Simulation summary

Crystal  Symmetry  Case  Theory  Remark  Result
Al₅Mo  R3̄c, rhombohedral  -  r²SCAN  not checked against measurements  specific Sharvin conductance, (0001) plane 0.379 ×10¹⁵ S/m²; specific Sharvin conductance, (101̄0) plane 0.347 ×10¹⁵ S/m²; specific Sharvin conductance, (112̄0) plane 0.342 ×10¹⁵ S/m²; specific Sharvin conductance, (101̄1) plane 0.348 ×10¹⁵ S/m²; mean ballistic G/A, averaged over all planes 0.351 ×10¹⁵ S/m²
Σ59 (553)[1-10] symmetric tilt grain boundary in CsCl-type RhAl  -  -  r2SCAN + Landauer transport  this method missed its lab check on pure metals' clean boundaries  Sharvin-corrected specific resistance 3.91 fΩ m²; average probability of electron reflection 62.2 %; areal Landauer conductance 0.1589 ×10¹⁵ S/m²
gaseous Rh(thd)(CO)  -  name: carbonyl(2,2,6,6-tetramethyl-3,5-heptanedionato)rhodium  r2SCAN-D4//ωB97X-D3(BJ)  not checked against measurements  vertical IP 7.33 eV; AIE 7.30 eV; vertical first electron affinity 1.30 eV; adiabatic electron affinity (EA_a) 1.68 eV; VDE of the anion 2.29 eV
aqueous conversion of [Zn(C2H8N2)2(H2O)2]²⁺ (octahedral, singlet, ligand bound by 4 amine N) to [Zn(C2H8N2)2]²⁺ (tetrahedral, singlet, ligand bound by 4 amine N)  -  balanced by liquid water; ligand, in any protonation state: ethylenediamine  LC-ωPBE-D3(BJ)/SMD//B3LYP-D4 with no outer waters  not checked against measurements  standard Gibbs energy change at 25 °C -21.1 kJ mol⁻¹
4H-carborundum  -  F–O defect pair (F_C–Oᵢ), 4H polytype, charge 0, spin 1/2, on the quasi-cubic site of C, about Cs symmetry, nucleus: F with 2 Si at 1.77 Å, part of the defect, 1.77 Å from the atom with the most spin  r2SCAN on HSE06 geometries  probably depends on the cell's size  Voronoi spin population of the atom 0.018 electrons
the reaction ring-C6* → chain-C6* on Al-terminated γ-TiAl(110)  -  chain-C6: a chain of bare carbon atoms, ring-C6: a ring of bare carbon atoms  rev-vdW-DF2  this method missed its lab check; the surface itself rearranges  activation energy (Ea) relative to the adsorbed reactant state 0.55 eV
an isolated pair of neutral K and Sc atoms  -  lowest electronic state found, spin-unrestricted  scalar-relativistic MP2  unlike r2SCAN's  net number of unpaired spins at a separation of 0.25 Å 0.00
O_i in a-InGaZnO₄ (quench rate 270 K/ps)  -  at a site where it rests at charge 0 as a peroxide ion, with O bonded to In at 2.16 Å, In at 2.19 Å, Zn at 2.37 Å, and O bonded to Zn at 1.96 Å, Zn at 2.06 Å  HISS  a learned potential made the glass; not checked against measurements, and a related check on crystals missed; a single hole may be bound too weakly; one site in one model; a lower form of another sort isn't counted  trap depth Ec − Et (1-/0) 0.59 eV; trap depth Ec − Et (2-/1-) 1.83 eV; trap level Et − Ev (1-/0) 2.83 eV; trap level Et − Ev (2-/1-) 1.59 eV
Sb–Ta pair (neutral atoms, isolated)  -  spin-polarized (unrestricted), lowest state found  scalar-relativistic PBE0  unlike r2SCAN's  net number of unpaired spins at a separation of 1.1 Å 0.00; net number of unpaired spins at a separation of 2 Å 0.00
fcc iridium  -  (110) single crystal, transport along [11̄0], fully diffuse surface scattering (p = 0)  r2SCAN + a Boltzmann size-effect model  not checked against measurements  295 K resistivity of a square nanowire, 5 nm × 5 nm cross-section 10.3 μΩ·cm; 295 K resistivity of a square nanowire, 10 nm × 10 nm cross-section 7.61 μΩ·cm; 295 K resistivity of a square nanowire, 20 nm × 20 nm cross-section 6.15 μΩ·cm
α-cristobalite SiO₂ (101) with silanol number αOH = 4.9 nm⁻² (single silanols)  -  N atom (in C12H34HfN4; bonded to H, 2 C and Hf; donating an H bond to O; N-C 1.48 Å, N-Hf 2.30 Å) of reacted Hf(NEtMe)4 (turned into C12H34HfN4 (with H2 from the slab, on O)), θ = 0.61 nm⁻²  HSE06 ΔSCF on r2SCAN+rVV10 geometries  its lab check passed, but had no case like this; other products may be lower  N 1s core ionization energy (relative to the vacuum level of the surface with no adsorbate, calibrated using one experimental peak) 405.18 eV
gas-phase dissociative electron attachment e⁻ + NbF4(NHMe) → NbF4 + NHMe⁻  -  -  PBE0-D3(BJ)//ωB97X-D3(BJ)  not checked against measurements  0 K thermochemical limit for the reaction 2.93 eV
amorphous Ga-Zn oxide (Ga:Zn = 2:1)  -  H atom (neighbours Ga at 1.60 Å (which has 3 O), Ga at 2.00 Å (3 O); nearest O at 2.62 and 2.83 Å) at an O vacancy holding one H (charge 0; as H on metal; the missing O was bonded to 3 Ga; nearest metals Ga at 1.6 Å, Ga at 2.1 Å, Ga at 2.1 Å, Zn at 3.4 Å and Ga at 3.5 Å)  LAK on r2SCAN geometries  not checked against measurements; a learned potential made the glass; this form is never the stable one in HSE06  ¹H isotropic hyperfine parameter a 63.8 MHz; principal hyperfine parameter Aii of ¹H (smallest in magnitude) 52.9 MHz; intermediate-magnitude principal value of the ¹H hyperfine tensor 55.1 MHz; strongest principal hyperfine coupling to the hydrogen-1 nucleus 83.5 MHz
clean (001)-oriented C54 TiSi₂ surface  -  surface Ti atom (bonded to 2 H and 8 Si, and to Si of the adsorbate; 0.1 Å above the adsorbate-free surface's top heavy atom) beside reacted trisilylamine (split into H8NSi3 (on Si and Ti) and H (on Si and Ti)), θ = 0.64 nm⁻²  PBEsol ΔSCF on r2SCAN+rVV10 geometries  its lab check passed, but had no case like this; the thin slab distorts; the surface is metastable, as it has a lower form; its calibration, in a metal, may not carry over; other products may be lower  Ti 2p3/2 core-level binding energy relative to EF (calibrated against one experimental peak) 453.97 eV
Ru (elemental ruthenium)  P6₃/mmc, hexagonal  exchange of a solute Cu atom with a neighboring Ru vacancy, jump vector (1, 1, 0) in fractional coordinates, jump length 2.7 Å  r2SCAN + a wind-force scattering model  this method missed its lab check; the calculated sign isn't robust; its sign is often wrong in transition metals  electromigration wind-force coefficient K, Z*_wind × ρ, with j parallel to the jump vector (negative = force in the direction of electron flow) 2 μΩ·cm
e + CrO₂Br₂ → Br + CrO₂Br+ + 2e (dissociative ionization, gas phase)  -  -  r2SCAN-D4//ωB97X-D3(BJ)  not checked against measurements; a ground state's spin is unsure  0 K thermochemical limit for the reaction 12.98 eV